DFT results

Zr6CN4O (C2) (-3% biaxial strain in the (001) plane) was studied in DFT (r2SCAN), where its near-Fermi-level density of states (DOS, window half-width ≈ 0.4 eV) equals 0.284 states/eV per atom, its total energy per atom referenced to zero strain equals 32.56 meV/atom and its ⟨σ∥⟩ (tension positive) equals -14.49 GPa.
Within DFT-LDA, orthorhombic Cu3AsTe4 (Pmn21, #31) is found to have a near-Fermi-level density of states (DOS, window half-width ≈ 0.4 eV) of 0.447 states/eV per atom.
orthorhombic HfScRu (Pmmm, #47) (+1.5% strain along the [010] axis, no transverse cell relaxation) was studied in DFT (PBEsol), where its near-Fermi-level density of states (DOS, window half-width ≈ 0.4 eV) equals 0.811 states/eV per atom, its total energy per atom referenced to zero strain equals 2.557 meV/atom and its uniaxial stress (tension positive) equals 3.146 GPa.
Within DFT (PBEsol), V2CrRh9 (P4/mmm) is found to have a near-Fermi-level density of states (DOS, window half-width ≈ 0.4 eV) of 0.862 states/eV per atom, an electron spin polarization in an energy window around EF of 22.18 %, a polycrystalline shear modulus in the Voigt-Reuss-Hill approximation of 177.5 GPa, an aggregate Young's modulus Y (VRH) of 440.0 GPa, a stiffness matrix element C11 of 455.4 GPa and a stiffness matrix element C12 of 193.4 GPa.
SnSe2 (Pbca) was studied in DFT-LDA, where its near-Fermi-level density of states (DOS, window half-width ≈ 0.4 eV) equals 0.328 states/eV per atom.
rhombohedral Lu4Sb2BiAs (R-3m, #166) (R-3m-ordered, unlike-pair fraction 20%) was studied in DFT (r2SCAN), where its near-Fermi-level density of states (DOS, window half-width ≈ 0.4 eV) equals 0.131 states/eV per atom and its energy relative to the R-3m ordering with 40% unlike pairs equals -0.077 meV/atom.
Within DFT (PBEsol), tetragonal CrCu2 (I4/mmm, #139) (cell parameters taken from CrAu2) is found to have a near-Fermi-level density of states (DOS, window half-width ≈ 0.4 eV) of 0.594 states/eV per atom and a largest on-site spin moment of 3.611 μ_B.
Within mBEEF, orthorhombic Zr2Si (Pnma, #62) (+1.2% (001) biaxial strain) is found to have a near-Fermi-level density of states (DOS, window half-width ≈ 0.4 eV) of 0.888 states/eV per atom.
Within DFT (r2SCAN), Ag2Sb2MnS6 (C2/m) is found to have a near-Fermi-level density of states (DOS, window half-width ≈ 0.4 eV) of 0.362 states/eV per atom, an electron spin polarization in an energy window around EF of 29.43 %, a polycrystalline shear modulus in the Voigt-Reuss-Hill approximation of 23.11 GPa, an aggregate Young's modulus Y (VRH) of 60.95 GPa, a largest on-site spin moment of 4.340 μ_B and a Poisson's ratio (Hill) of 0.319.
Zr3As4 (I-43d) (-2.4% uniaxial strain along [001]) was studied in hybrid DFT (HSE06), where its near-Fermi-level density of states (DOS, window half-width ≈ 0.4 eV) equals 0.143 states/eV per atom.
tetragonal Zr6CuAuAl4 (I4/mmm, #139) was studied in TASK, where its near-Fermi-level density of states (DOS, window half-width ≈ 0.4 eV) equals 0.628 states/eV per atom.
orthorhombic PtNi3Si4 (Cmc21, #36) ([100]–[010] shear strain: +1.5%) was studied in optB88-vdW, where its near-Fermi-level density of states (DOS, window half-width ≈ 0.4 eV) equals 0.294 states/eV per atom.